Simulation summary

Calculations on Si2P2S (space group No. 44) with DFT-r2SCAN yield a D_calc of 2.45 g/cm³, a decomposition energy (negative if stable) of 20 meV atom⁻¹ and an atomisation energy per atom of 4.14 eV per atom.